* surface-bound Al(CH3) on the (111) facet of iridium, 1.03 nm² cell: optB88-vdW//rev-vdW-DF2 (remark: not checked against measurements; a forced packing, past saturation) integral formation energy per adsorbate at 11.6 nm⁻², Al(s)/CH4(g)/H2(g) references -0.77 eV